an orthorhombic (Pca2_1) Hf$_{0.5}$Zr$_{0.5}$O$_{2}$(001) ferroelectric capacitor with Ti-terminated TiN(111) electrodes at zero bias (8 cation planes thick, ordered alloy, rock-salt TiN strained to fit the film, single domain, polarization counted from cubic fluorite, with Si in place of all the outermost cations at its top interface, polarized away from the top interface, at the interface that the polarization points toward) was studied in r2SCAN+rVV10 (remark: not checked against measurements; an interface reacted; the film became distorted at an interface; the film reconstructed here), where its number of contacts per unit area between film Zr and electrode Ti atoms equals 13.9 per nm², its smallest interatomic separation between film-side Zr and electrode-side Ti equals 2.89 Å and its mean contact distance d(Zr_film–Ti_electrode) equals 3.37 Å.